{"compound": "Aurivillius-phase Ta2Bi2BaO9", "space_group": "I4/mmm", "method": "r²SCAN", "hole mass in the heaviest direction [mₑ]": 40.46, "holes' distance to the next band at their edge [eV]": 0.02, "electrons' least distance to the next band, among the states near their edge [eV]": 0.00, "holes' least distance to the next band, among the states near their edge [eV]": 0.00}
{"compound": "tetragonal lithium strontium aluminum antimonide LiSrAlSb2", "space_group": "I-4m2", "method": "r²SCAN+rVV10", "static permittivity": 25.2}